the Si-terminated C49-TiSi$_2$(021) surface with one Si atom of its top plane replaced by Ge (a<c<b cell choice) was studied in rev-vdW-DF2 (remark: the real surface would probably be partly covered by its own adatoms), where its z(Ge) − z(top atoms of clean surface) equals 0.12 angstrom, its Ge displacement from the ideal lattice site equals 0.12 angstrom, its shortest Ge–Si distance equals 2.43 angstrom, its shortest Ge–Ti distance equals 2.71 angstrom, its Bader charge of the germanium atom equals -0.58 e and its largest shift in a host atom's position equals 0.03 angstrom.